Calculations on the etch step (*Si)SiH(OH)2 → *SiH + Si(OH)2(g) (Si(OH)2 leaving) on Si(111):H with one H per top Si (1.15 nm² supercell) with ωB97M-V//r²SCAN+rVV10 (remark: r2SCAN+rVV10 missed its lab check on barriers) yield a ΔE‡ of 2.25 eV and a barrier for the reverse step, starting from the adsorbed products of 0.96 eV.
With rev-vdW-DF2//r²SCAN+rVV10, we obtain for the etch step (*O)3SiF + MeOH(g) → (*O)2SiF(OCH3) + *OH (MeOH breaking the Si-O back bond) on SiO₂(101) surface in the α-cristobalite phase with a silanol number of 4.9 OH/nm² (single silanols) (cell area 1.63 nm²) (remark: r2SCAN+rVV10 missed its lab check on barriers; a higher saddle may lie on the way) an E(TS) − E(adsorbed reactants) of 1.52 eV, a TS energy relative to isolated reactants of 0.80 eV and a back-reaction barrier of 0.33 eV.
With HSE06-D3(BJ)//r²SCAN+rVV10, we obtain for the reaction N-H* + HfCl4 → N-HfCl3* + HCl on amorphous Si₃N₄ surface with 4.3 NH₂ nm⁻² and 4.3 NH nm⁻² (surface cell area 1.16 nm²) (remark: r2SCAN+rVV10 missed its lab check on barriers; its edge-sharing tetrahedra may be unusually reactive; one patch of a glass that a learned potential made; the slab has a lower form) an ETS − EIS, with the adsorbed state as initial state (IS) of 0.85 eV and an ETS relative to the separated reactants of -1.50 eV.
Calculations on the etch step H2O2(g) → H2O (near the surface, with no covalent bond to it) + O (on the site's own Ge and its neighbour Si), with the surface's Ge-Si (the named bond) parted (the first reaction of H2O2 near the Ge-Si dimer bond of (*Si)2(*SiH)GeH) on Si₀.₅Ge₀.₅(100)-(2×1), with one H on each dimer atom (site with one Si atom initially bonded to one H (1.49 Å) and three Ge (2.38, 2.39, 2.44 Å), 1.22 nm² surface cell) with rev-vdW-DF2//r²SCAN+rVV10 (remark: r2SCAN+rVV10 missed its lab check on barriers; another bond may react more easily; one random arrangement of the alloy) yield a forward activation barrier starting from the adsorbed reactant of 0.50 eV, a transition state energy with respect to the separated reactants of 0.27 eV, a transition-state energy relative to the final state, ETS − EFS of 4.74 eV and a max_(i<j) (Ej − Ei) along the reaction path of 0.50 eV.